DFT results

* Nb6PdGa (R-3): r2SCAN meta-GGA lattice parameter a 7.301 angstrom, unit-cell parameter c 8.951 angstrom, theoretical density 8.843 g/cm³, average nearest-neighbor distance 2.634 angstrom
* KH2PO3Se (Cm): r2SCAN meta-GGA CBM effective mass 0.44 mₑ
* VCo2 (Immm): DFT (PBEsol) average DOS within approximately ±0.2 eV of the Fermi level 1.405 states/eV per atom, Fermi-surface average of vF 2.420 10⁵ m/s, spin polarization P close to the Fermi level -36.42 %, Voigt–Reuss–Hill shear modulus 94.78 GPa, E_VRH 251.3 GPa, maximum spin magnetic moment on a single atom 0.808 Bohr magnetons
* TiNi2Ga (P4/mmm), +1.6% (001) biaxial strain: r2SCAN meta-GGA calculated band gap 0.00 eV
* InB6N4P3 (Imm2): r2SCAN meta-GGA lattice parameter a 2.965 angstrom, unit-cell parameter b 2.965 angstrom, unit-cell parameter c 30.27 angstrom, theoretical density 4.101 g/cm³, average nearest-neighbor distance 1.783 angstrom
* FeIr4In3 (P4/mmm), -2.4% (001) biaxial strain: DFT (PBEsol) lattice parameter a 4.117 angstrom, unit-cell parameter c 7.321 angstrom, theoretical density 15.64 g/cm³, average nearest-neighbor distance 2.726 angstrom, minimum first-shell distance around Ir 2.697 angstrom, longest Ir bond length in the first coordination shell 2.911 angstrom
* MgTaCo2 (Fm-3m), at the lattice parameters of MgZrCo2: DFT (PBEsol) elastic stiffness c12 93.99 GPa, elastic stiffness c44 80.45 GPa, maximum spin magnetic moment on a single atom 0.611 Bohr magnetons, polycrystalline Poisson's ratio ν (Hill average) 0.272, longitudinal wave speed cL in a polycrystal 4.990 km/s, speed of sound (shear waves, polycrystal) 2.794 km/s
* HfTa2W8 (C2/m): PET-MAD-S 1.6 (machine-learned potential) Voigt–Reuss–Hill shear modulus 98.88 GPa, E_VRH 255.2 GPa, polycrystalline Poisson's ratio ν (Hill average) 0.290, longitudinal wave speed cL in a polycrystal 4.287 km/s, speed of sound (shear waves, polycrystal) 2.329 km/s, Debye temperature from elastic wave velocities 302.9 K
* LuZn2SbO6 (R3): MACE-MPA-0 (machine-learned potential) average volume per atom 12.1 Å³ per atom
* Mg2ZrCu (P4/mmm): EAM (force field) Voigt–Reuss–Hill shear modulus 31.59 GPa, E_VRH 85.55 GPa, ΔE (vs. I4/mmm phase) 124.3 meV/atom, polycrystalline Poisson's ratio ν (Hill average) 0.354, longitudinal wave speed cL in a polycrystal 5.635 km/s, speed of sound (shear waves, polycrystal) 2.680 km/s
* ZrPtIn (P-62m): r2SCAN meta-GGA (remark: doubtful: it includes the strain energy of another functional's geometry) E_f -0.92 eV atom⁻¹
* SrLi2Pd (Cmcm), on the lattice of SrMg2Pd: DFT-LDA calculated band gap 0.00 eV
* Mg6Rh2Pt (P-3m1), +2% (0001) biaxial strain: PBEsol+DMFT maximum long-time d-shell magnetic moment in the paramagnetic phase 0.021 Bohr magnetons, maximum instantaneous local moment of a d shell 0.947 Bohr magnetons, quasi-particle mass in units of the bare band mass 1.040
* Co6PtPd (P4/mmm), uniaxial strain ∥ [110]: +3.6%: DFT (PBEsol) magnetization M 1.40 μB/atom
* MnCoAl2 (P4/mmm): PBEsol+DMFT maximum long-time d-shell magnetic moment in the paramagnetic phase 1.500 Bohr magnetons, maximum instantaneous local moment of a d shell 2.307 Bohr magnetons, quasi-particle mass in units of the bare band mass 2.723
* SrCaLa2Ag2S6 (Pm): AM05 calculated minimum direct band gap 1.308 eV
* Ti3CrGe4 (R-3m): DFT-LDA magnetization M 0.23 μB/atom
* Pd5Cu2Sb (I4/mmm): DFT (PBEsol) lattice parameter a 4.035 angstrom, unit-cell parameter c 14.11 angstrom, theoretical density 11.29 g/cm³, average nearest-neighbor distance 2.626 angstrom
* C4H2N10O7 (Pc), external pressure of 3 GPa: SOGGA11 (remark: doubtful) CBM effective mass 6.37 mₑ
* CH4N2O (P21212), at 1 GPa: HSE06+D3(BJ) (remark: doubtful: it relaxed to a cell whose proportions differ from the given one's by over 8%) CBM effective mass 1.01 mₑ
* Hf2TaMoS8 (P3m1): rVV10 elastic stiffness c33 50.53 GPa, elastic stiffness c44 13.75 GPa, polycrystalline Poisson's ratio ν (Hill average) 0.229
* Au4In3Sn3Sb2 (R3m), +1% (0001) biaxial strain: OFR2 average DOS within approximately ±0.4 eV of the Fermi level 0.437 states/eV per atom
* AlInBi4Se8 (P2/m), uniaxial strain ∥ [100]: +2%: HSE06 hybrid DFT average DOS within approximately ±0.4 eV of the Fermi level 0.296 states/eV per atom
* VCrGaC (P63mc): OFR2 (remark: doubtful: it includes the strain energy of another functional's geometry) E_f -0.36 eV atom⁻¹
* Cr2PdTe6 (P-31m), +1% strain along the [11-20] axis, no transverse cell relaxation: rev-vdW-DF2 average nearest-neighbor distance 2.689 angstrom, minimum first-shell distance around Cr 2.683 angstrom, longest Cr bond length in the first coordination shell 2.688 angstrom
* Au8In2Bi (P-1), +1.6% (100) biaxial strain: r2SCAN meta-GGA average volume per atom 20.4 Å³ per atom
* Cu3AuS2 (R32), +1.5% uniaxial strain along [0001]: r2SCAN meta-GGA average transverse strain -0.295 %
* YCo2As2 (I4/mmm): r2SCAN meta-GGA average DOS within approximately ±0.2 eV of the Fermi level 0.328 states/eV per atom, spin polarization P close to the Fermi level 1.55 %, maximum spin magnetic moment on a single atom 0.930 Bohr magnetons, atomic orbital magnetic moment (most magnetic element) 0.032 Bohr magnetons
* Zn4HgS2Te3 (Cm): MACE-MPA-0 (machine-learned potential) average volume per atom 26.9 Å³ per atom
* Pb2AgCuS2F2 (P-4m2): HSE06 hybrid DFT calculated band gap 2.12 eV
* AgSnZnMnSe4 (C2), parallel magnetic moments: DFT-LDA average volume per atom 24.7 Å³ per atom
* Li3CuI4 (Amm2): r2SCAN+SOC calculated minimum direct band gap 2.627 eV